Calculated properties

Task: estimate the PBEsol result for the (001) surface plane of Ni3Sn4 (C2/m, #12) (10.0 Å film).
Answer: work function 4.37 eV